Simulation summary

When ScCu4Ga2 in R-3m is calculated with DFT (r2SCAN), the crystallographic density Dx is 7.23 g/cm^3.
When rhombohedral LaCoIr₂Al₄ in #166 is calculated with DFT (r2SCAN), the average volume per atom is 17 Å3/atom.
When orthorhombic Y₃Si₂ in #71 is calculated with DFT (r2SCAN), the elastic modulus c11 is 146 GPa, the elastic modulus c12 is 50.3 GPa, the elastic modulus c13 is 52.9 GPa, the elastic modulus c22 is 160 GPa, the elastic modulus c23 is 37.1 GPa and the elastic modulus c33 is 69.5 GPa.
We ran DFT (r2SCAN) on cubic LiZrPtTl in #216 and found that its energy spacing of the two uppermost valence bands is 0.00 eV.